{"formula": "Al2Cd2F2GeO8Si", "sg": "C2, monoclinic", "xc": "hybrid DFT (HSE06)", "mean distance from the Cd site to its 7 nearest neighbours [Å]": 2.409}